Simulation summary

HSE06 predicts that C replacing O in beta-gallium(III) oxide (charge -1, spin 1/2, on the O site with 3 Ga at a mean 1.87 Å, about Cs symmetry, nucleus: Ga with 6 O at 1.94 to 2.12 Å, 3.43 Å from the atom with the most spin) has a C<sub>Q</sub>(⁶⁹Ga) of 13.6 MHz, a η<sub>EFG</sub> of 0.48, a Voronoi spin population of the atom of 0.000 electrons and a l = 1 component of the spin population in the atom's PAW sphere of -0.001 electrons.
PBEsol on HSE06 geometries predicts that a pair made of Li replacing Ga and interstitial Li in wurtzite gallium nitride in P6<sub>3</sub>mc (charge 0, spin 1/2, about Cs symmetry, nucleus: Ga with 4 N at 1.94 to 1.95 Å, 4.37 Å from the atom with the most spin, mean of 2 alike) has a C<sub>Q</sub>(⁶⁹Ga) of 2.97 MHz and a Voronoi spin population of the atom of 0.001 electrons.
HSE06 gives a pair made of Ga replacing Hf and Y replacing Zr in HZO in Pc (polar orthorhombic phase, Hf and Zr in alternate (001) planes, charge -1, spin 1/2, about C1 symmetry, nucleus: Ga with 6 O at 1.98 to 2.06 Å, part of the defect, 2.0 Å from the atom with the most spin) (remark: this charge is never the stable one) a C<sub>Q</sub>(⁶⁹Ga) of 12.0 MHz, a η<sub>EFG</sub> of 0.53, a Voronoi spin population of the atom of -0.009 electrons, a s-orbital spin population in the atom's PAW sphere of -0.005 electrons and a l = 1 component of the spin population in the atom's PAW sphere of -0.007 electrons.
DD-PBE0 on HSE06 geometries gives a pair made of Ga replacing Si and interstitial Na in alpha-quartz silica (charge +1, spin 1/2, about C1 symmetry, nucleus: Ga with 4 O at 1.75 to 1.97 Å, part of the defect, 1.97 Å from the atom with the most spin) (remark: HSE06, which gave the structure, may spread the hole too far) a C<sub>Q</sub>(⁶⁹Ga) of 60.5 MHz and a Voronoi spin population of the atom of -0.008 electrons.
PBEsol on HSE06 geometries predicts that interstitial N in IGZO in P2/m (Ga and Zn ordered in rows, charge 0, spin 1/2, about Cs symmetry, nucleus: Ga with 1 N at 1.91 Å and 4 O at 1.93 to 1.94 Å, 1.91 Å from the atom with the most spin) has a C<sub>Q</sub>(⁶⁹Ga) of -34.2 MHz and a Voronoi spin population of the atom of 0.003 electrons.